Calculated properties

crystal, system, theory, remark, result
perovskite cell of 8 BaTiO3 units with 1 of its barium atoms replaced by cadmium, "fully relaxed to zero stress, Cm", r2SCAN+rVV10, not checked against measurements; functionals give different space groups, effective coordination number of Cd 7; largest displacement of Cd from its ideal site 0.58 Å; mean bond length of Ti 1.947 Å; shortest bond of Ti 1.818 Å; effective coordination number of Ti 5.2; largest displacement of Ti from its ideal site 0.24 Å
perovskite SrZrO3 with 1 Cd for Sr in 8 formula units, "stress-free, space group Pm", r2SCAN+rVV10, not checked against measurements, effective coordination number of Cd 4.1; largest displacement of Cd from its ideal site 0.07 Å; mean bond length of Zr 2.098 Å; shortest bond of Zr 2.064 Å; effective coordination number of Zr 6; largest displacement of Zr from its ideal site 0.05 Å